DFT results

crystal & symmetry & theory & remark & result \\
\hline
CaY2ZrO6 & R3 & r2SCAN & signs depend on the cell's orientation & piezo coefficient d11 -0.9 pC/N; piezo coefficient d14 1.4 pC/N; piezo coefficient d15 -2.7 pC/N; piezo coefficient d22 -0.3 pC/N; piezo coefficient d31 0.0 pC/N; piezo coefficient d33 -3.6 pC/N \\
Sm3FeAlS7 & P63 & r2SCAN and PBEsol+U & signs depend on the cell's orientation & piezo coefficient d14 -1.1 pC/N; piezo coefficient d15 3.1 pC/N; piezo coefficient d31 6.5 pC/N; piezo coefficient d33 -18.6 pC/N \\